Calculations on RuCo2Ni2Al5 (#160) with DFT (LDA) yield an electronic density of states near the Fermi level (within about 0.2 eV) of 0.680 states/eV per atom, a spin polarisation in the vicinity of the Fermi level of 0.17 % and a largest on-site spin moment of 0.154 μ_B. Calculations on NaFeP (P4/nmm) (at 4.5 GPa) with r²SCAN-L yield an electronic density of states near the Fermi level (within about 0.2 eV) of 0.419 states/eV per atom. With DFT-PBEsol, we obtain for Ag2CuIn2 (#12) (+3% biaxial strain parallel to (010), zero out-of-plane strain) an electronic density of states near the Fermi level (within about 0.2 eV) of 0.315 states/eV per atom, an elastic strain energy of 17.35 meV/atom and a mean in-plane stress σ∥ (positive = tensile) of 4.791 GPa. Calculations on Sc2CoGa (#123) with MGGAC yield an electronic density of states near the Fermi level (within about 0.2 eV) of 0.414 states/eV per atom, a ⟨vF⟩ of 4.572 10⁵ m/s, a spin polarisation in the vicinity of the Fermi level of 9.95 % and a largest on-site spin moment of 1.476 μ_B. With MN12-SX, we obtain for HfZrTaSe6 (#156) an electronic density of states near the Fermi level (within about 0.2 eV) of 0.243 states/eV per atom. With r²SCAN+rVV10, we obtain for Li3MgO (Pm-3m) an electronic density of states near the Fermi level (within about 0.2 eV) of 0.439 states/eV per atom. Calculations on Cr2TaWN4 (#156) with hybrid DFT (HSE06) (remark: doubtful: the average over energy may be far from the value at the Fermi level itself, and can even change the other way) yield an electronic density of states near the Fermi level (within about 0.2 eV) of 0.226 states/eV per atom. Calculations on Nb3Hf3GeSi2 (#189) with optB86b-vdW yield an electronic density of states near the Fermi level (within about 0.2 eV) of 0.508 states/eV per atom. Calculations on Cr3Sn (#223) (cell parameters taken from Cr3Al) with BEEF-vdW yield an electronic density of states near the Fermi level (within about 0.2 eV) of 0.832 states/eV per atom, a GH of 136.0 GPa, a polycrystalline Young's modulus (Hill) of 359.3 GPa, an elastic stiffness coefficient c11 of 577.3 GPa, an elastic stiffness coefficient c12 of 213.4 GPa and an elastic stiffness coefficient c44 of 111.8 GPa. Calculations on Y3AlTe6 (#148) (cell parameters taken from Sc3AlTe6) with SG4 yield an electronic density of states near the Fermi level (within about 0.2 eV) of 0.181 states/eV per atom. Calculations on InSnTe2 (#123) with SCAN yield an electronic density of states near the Fermi level (within about 0.2 eV) of 0.409 states/eV per atom and a ⟨vF⟩ of 6.174 10⁵ m/s. With vdW-DF, we obtain for NbMoSe4 (#6) an electronic density of states near the Fermi level (within about 0.2 eV) of 0.697 states/eV per atom. Calculations on ZrVS3Se (#6) (+0.75% axial strain in the [010] direction) with vdW-DF yield an electronic density of states near the Fermi level (within about 0.2 eV) of 0.545 states/eV per atom, a spin polarisation in the vicinity of the Fermi level of 89.86 % and a largest on-site spin moment of 1.177 μ_B. Calculations on La3Pt2N3P2 (#139) with HISS yield an electronic density of states near the Fermi level (within about 0.2 eV) of 0.189 states/eV per atom. Calculations on SrMg5Ge2O (#8) (cell parameters taken from SrMg5Sn2O) with hybrid DFT (HSE06) yield an electronic density of states near the Fermi level (within about 0.2 eV) of 0.173 states/eV per atom. Calculations on TaW3Pt2 (Cmmm) with r²SCAN+rVV10 yield an electronic density of states near the Fermi level (within about 0.2 eV) of 0.511 states/eV per atom.